alpha-Ga2O3 (R-3c), Hf substituting for Ga, 1 in 16 / N12 / theoretical largest energy gap near the Fermi level 2.885 eV / theoretical E_gap (HOMO-LUMO) 0.000 eV; vs observed: undoped Ga2O3 (α, corundum, R-3c): band gap 5.1 eV
(010)-oriented Al5NiPdCa surface (Imm2, no. 44), 10.9 Å thick film / GGA-PBEsol / surface formation energy 1.4 J/m²
PdLi2Br6 (P-31m, no. 162), atomically thin sheet, 4-layer slab / vdW-DF2 / E_vac − E_VBM 7.3 eV
TaRu2 (Fd-3m) / PET-OMat-S (machine-learned potential) / formation energy from the elements 0.0 eV atom⁻¹
BaHfSe3 (Cmcm), (001) surface, 13.0 Å film / GGA-PBEsol / surface formation energy 0.4 J/m²
Li3NbO4 (Pmn21), (010) surface, 11.2 Å film / HSE / E_vac − E_VBM 7.4 eV
Zn2AuNi3 (P4/mmm, no. 123) / PET-OMat-S (machine-learned potential) / formation energy from the elements -0.1 eV atom⁻¹
Pt5TlP (P4/mmm), neutral Tl-on-Pt antisite (11-fold site), 28-atom cell / GGA-PBEsol / mean density of states in a window of roughly ±0.4 eV centred on E_F 0.338 states/eV per atom
Ti6InBi (Amm2), neutral Ti vacancy (site 4 of 4), 32-atom cell / r²SCAN (remark: doubtful: the average over energy may be far from the value at the Fermi level itself, and can even change the other way) / mean density of states in a window of roughly ±0.4 eV centred on E_F 1.164 states/eV per atom
(110)-oriented ZnCoMn2 surface (P4mm, no. 99), 6.0 Å thick film / r²SCAN / mean density of states in a window of roughly ±0.2 eV centred on E_F 0.785 states/eV per atom / spin polarization ratio near the Fermi energy -20.63 % / largest local spin magnetic moment μ_spin 3.800 Bohr magnetons
WNbGe2Si2 (C2/m, no. 12) / optB88-vdW / mean density of states in a window of roughly ±0.2 eV centred on E_F 0.261 states/eV per atom
(10-10)-oriented Al3RhMg3Si2 surface (P-62m, no. 189), 5.8 Å thick film / HISS (remark: doubtful: it includes the strain energy of another functional's geometry) / surface formation energy 1.1 J/m²
Mg3Hf2TiN6, (100) film, about 13 Å thick (on the ordered crystal's own axes), with Zn for the outermost Mg / HSE / E_vac − E_VBM 4.6 eV
(001)-oriented Bi2Ba4S surface (C2/m, no. 12), 8.4 Å thick film / GGA-PBEsol / E_vac − E_VBM 2.9 eV
(110)-oriented RhLiNa2H6 surface (Fm-3m, no. 225), 7.6 Å thick film / r²SCAN / surface formation energy 0.6 J/m²
(110)-oriented Sn2SSe2Te surface (Imm2, no. 44), 10.9 Å thick film / GGA-PBEsol / surface formation energy 0.3 J/m²